We ran r²SCAN on B on N's site in Si2ON2 (Cmc21) and found that its dNN(B–Si) at q = +1 is 1.93 angstrom, its boron displacement from the lattice site in the +1 charge state is 0.16 angstrom, its dNN(B–Si) at q = -1 is 1.84 angstrom, its boron displacement from the lattice site in the -1 charge state is 0.39 angstrom, its dNN(B–Si) at q = -2 is 1.81 angstrom and its boron displacement from the lattice site in the -2 charge state is 0.57 angstrom.